interstitial H near the a-La$_2$O$_3$/a-SiO$_2$ interface, d = 3.0 Å from interface 2 into a-La$_2$O$_3$, first shell: 1 La / 1 O (charge +1), 3 La (charge -1) | HISS (remark: one site in one model; a metastable level in HSE06; the H stays a proton, with its electrons on the stack's own atoms; not converged with the cell's size; its depth differs with its charge; the same calculation in HSE06 missed its lab check) | 0/-1 CTL referenced to the VBM of amorphous La$_2$O$_3$: 2.03 eV